DFT results

## first-order saddle point along the gas-phase silylation pathway from In(CH3)3 + Si2Cl6 to In(SiCl3)(CH3)2 + SiCl3CH3, step 2 of the 2-step singlet mechanism
ωB97X-D3(BJ) results
In-C bond length (bond that breaks during the reaction): 2.99 Å
Mayer bond order of the In–C bond broken in the reaction: 0.13
length of the Si-Si bond cleaved in the reaction: 2.54 Å
Mayer BO for the Si-Si bond that undergoes cleavage: 0.67
distance between the In and Si atoms that become bonded in the reaction: 3.24 Å
In-Si MBO (bond formed on reaction): 0.10

## reactant complex (RC) for the ligand-exchange reaction In(CH3)3 + SiCl(CH3)3 → In(CH3)2Cl + Si(CH3)4 in the gas phase, total electron spin 0
ωB97X-D3(BJ) results
In-C bond length (bond that breaks during the reaction): 2.16 Å
Mayer bond order of the In–C bond broken in the reaction: 1.01
Si-Cl bond length (bond that breaks during the reaction): 2.11 Å
Mayer bond order of the Si–Cl bond broken in the reaction: 0.95
distance between the In and Cl atoms that become bonded in the reaction: 2.86 Å
In-Cl MBO (bond formed on reaction): 0.20

## the product complex of the gas-phase ligand exchange In(CH3)3 + SiF4 → In(CH3)2F + SiF3CH3, singlet
ωB97X-D3(BJ) results
In-C bond length (bond that breaks during the reaction): 4.34 Å
Mayer bond order of the In–C bond broken in the reaction: 0.00
Si-F bond length (bond that breaks during the reaction): 1.92 Å
Mayer bond order of the Si–F bond broken in the reaction: 0.54
distance between the In and F atoms that become bonded in the reaction: 2.13 Å
In-F MBO (bond formed on reaction): 0.36